Computed values

## reduced-density amorphous InGaZnO4 (ρ = 5.53 g cm⁻³), O atom (bonded to 2 In and 1 Zn; 2.87 Å from the defect) at an O vacancy holding one H (charge +1; as H on metal; the missing O was bonded to 2 In and 1 Ga; nearest metals In at 2.0 Å, In at 2.2 Å, Ga at 2.9 Å, Ga at 3.1 Å and Zn at 3.2 Å)
LAK on r²SCAN geometries results
remark: such values missed their lab check; a learned potential made the glass
¹⁷O quadrupolar coupling constant C_Q: 5.33 MHz